First-principles data

Calculations on TaNbTe4 in P-6m2 (+1% biaxial strain in the (0001) plane) with rev-vdW-DF2 yield a strain normal to the (0001) plane of -0.463 %. With DFT-PBEsol, we obtain for Ga₂ScInO₆ in R3 (-1% biaxial strain in the (0001) plane) a strain normal to the (0001) plane of 0.886 %.